{"compound": "HfCl4 adsorption on fluorinated monoclinic HfO2(001), bridging F coverage 7.6 nm⁻²", "system": "adsorbed without dissociation, 0.95/nm²", "method": "r2SCAN+rVV10", "remark": "one of several forms of this termination; the surface is metastable, as it has a lower form", "shortest bond from adsorbate Cl to surface Hf [Å]": 2.62, "shortest bond from adsorbate Hf to surface F [Å]": 2.49, "shortest bond from adsorbate Hf to surface O [Å]": 2.06, "largest change in Hf-Cl bond length on adsorption [Å]": 0.209}